Calculated properties

Task: estimate the HISS result for a •N=Si2 center near the Si₃N₄ interface with polar Al₀.₂₅Ga₀.₇₅N surfaces (3.4 Å deep in a-Si₃N₄ on N-face Al₀.₂₅Ga₀.₇₅N (0001̄), interface 2) (remark: one site in one model; the defect moves or rebonds away from this site; the same calculation in HSE06 missed its lab check).
Answer: thermodynamic charge-state transition energy (+1/0) from the valence band top of Al₀.₂₅Ga₀.₇₅N 1.84 eV

Task: estimate the HISS result for V_O near the Al₂O₃/Al₀.₂₅Ga₀.₇₅N(0001) interface (depth 1.7 Å in a-Al₂O₃ from interface 2 with the N face (0001̄) of Al₀.₂₅Ga₀.₇₅N, site with 3 Al neighbours) (remark: one site in one model; a metastable level in HSE06; the defect moves or rebonds away from this site; the same calculation in HSE06 missed its lab check).
Answer: thermodynamic charge-state transition energy (+1/0) from the valence band top of Al₀.₂₅Ga₀.₇₅N 2.53 eV